Simulation summary

At the r2SCAN+U level, Cu$_{2}$Mn$_{3}$Ti(PO$_{4}$)$_{6}$ [P1, no. 1] shows a V$_{zz}$ at the Ti nucleus of -3.73 ×10²¹ V/m², an electric field gradient asymmetry η at the titanium nucleus of 0.47, a Ti quadrupolar coupling constant C$_{Q}$ (absolute value) of 22.3 MHz and a max. NQR freq. (Ti) of 4.66 MHz.

According to r2SCAN shifted to the HSE06 gap, MnRh$_{5}$S$_{8}$ [F$\bar{4}$3m, no. 216] has a static refractive index n(0) of 4.50, an ε$_{inf}$ of 20.3, a refractive index at 589 nm of 3.08, a direct-transition absorption onset at α = 1 × 10⁴ cm⁻¹ of 1.11 eV, a calculated energy difference ΔE (absorption onset minus band gap) of 0.15 eV and a direct-transition absorption onset at α = 10 × 10⁴ cm⁻¹ of 1.21 eV.

At the r2SCAN level, VRh$_{2}$Cu [Fm$\bar{3}$m, no. 225] shows an orbital-resolved DOS at E$_{F}$ for V 3d (eV⁻¹ per V atom) of 0.35, an orbital-resolved DOS at E$_{F}$ for Rh 4d (eV⁻¹ per Rh atom) of 0.27 and an orbital-resolved DOS at E$_{F}$ for Cu 3d (eV⁻¹ per Cu atom) of 0.026.

At the r2SCAN level, barium selenate [P2$_{1}$/c, no. 14] shows a modulus of elasticity in shear of 23.6 GPa, a Young's modulus (Y) of 61.5 GPa, a Poisson's ratio of 0.30, a ρ$_{calc}$ of 4.68 g/cc, an inverse volume compressibility of 51.2 GPa and a universal anisotropy index A^U of 0.90.

According to r2SCAN, Ti$_{2}$MoRh$_{9}$ [P4/mmm, no. 123] has an imaginary part of the dielectric constant due to interband transitions at 3 eV of 29 and an imaginary part of the dielectric constant due to interband transitions at 5 eV of 6.4.

At the r2SCAN level, TmPtGa [Pnma, no. 62] shows a C$_{44}$ of 61.4 GPa, a C$_{55}$ of 17.1 GPa and a C$_{66}$ of 30.4 GPa.

According to r2SCAN, Ni$_{5}$Pt$_{7}$ [Pm, no. 6] has a DOS at the Fermi level (SOC included) of 0.83 per eV per atom and a SOC-corrected cohesive energy of 4.97 eV/atom.

According to r2SCAN, Ti$_{4}$GaSi [P4/mcc, no. 124] has a mean imaginary part of the interband dielectric function from 800 to 2500 nm of 33.